Q: What does HSE06 on r2SCAN geometries give for a Zn atom (bonded to 4 O; 3.09 Å from the defect) at an O vacancy holding one H (charge -1; as H on metal; the missing O was bonded to 1 In and 2 Zn; nearest metals Zn at 1.7 Å, In at 1.9 Å, Zn at 2.0 Å, Zn at 3.1 Å and Zn at 3.4 Å) in a-InZnO (In:Zn = 1:1) (remark: such values missed their lab check; a learned potential made the glass; it may ionize in a larger cell; metals trap two of the electrons, and in HSE06 such forms are almost never as stable as charge +1)?
A: The C_Q (e²qQ/h) of ⁶⁷Zn is -31.6 MHz.

Q: What does DFT-r2SCAN give for Mo substituting for Ge in rutile GeO₂ (spin-polarized, total moment 0 μB at charge state +2 and 1 μB at charge state +1) (remark: such values missed their lab check)?
A: The PL FWHM (0 K, electron capture, initial charge +2) is 0.55 eV.

Task: estimate the r2SCAN on r2SCAN+rVV10 geometries result for a C atom (in C6H12NSi2; bonded to 3 H and Si; C-Si 1.86 Å) of reacted SiMe3(NHSiMe3) (split into C6H12NSi2 (on Ti) and 7 × H (on Ti)) on clean Ti(0001) (coverage = 0.84/nm2) (remark: other products may be lower).
Answer: ground-state q_Bader(C) -0.74 e

Q: What does HSE06-D3(BJ)//r2SCAN+rVV10 give for the etch step (*N)SiF3 + HF(g) → *NH + SiF4(g) (HF breaking the last Si-N back bond; once the site has reacted with 2 HF) on a-Si₃N₄ with 4.3 NH₂/nm² and 4.3 NH/nm² (Si site, reactant r(Si-F) = 1.58, 1.58, 1.58 Å and r(Si-N) = 1.67 Å, rupture of the 1.67 Å bond, A_cell = 1.16 nm²) (remark: its edge-sharing tetrahedra may be unusually reactive; one patch of a glass that a learned potential made; one site of one small amorphous model; the surface is metastable, as it has a lower form)?
A: The calculated E_g (thin slab with surface states, after the step, any gaseous product desorbed) is 4.25 eV, the highest occupied energy level of the slab relative to vacuum after the reaction step and removal of any gaseous product is -5.10 eV and the vacuum-aligned lowest unoccupied level of the product slab, free of gaseous products is -0.85 eV.